Computed values

gaseous TaHF4, name: tetrafluorohydridotantalum
functional: r²SCAN-D4//ωB97X-D3(BJ)
remark: not checked against measurements
vertical ionization energy: 12.44 eV
adiabatic ionization energy (the cation is rearranged): 10.20 eV
vertical electron affinity: 0.36 eV
adiabatic electron affinity: 1.04 eV
anion vertical detachment energy: 2.07 eV

gaseous SbMe2(NCO), name: (isocyanato)dimethylantimony
functional: B2GP-PLYP-D3(BJ)//ωB97X-D3(BJ)
remark: not checked against measurements
vertical ionization energy: 8.95 eV
adiabatic ionization energy: 8.53 eV
adiabatic electron affinity: 0.50 eV
anion vertical detachment energy: 2.03 eV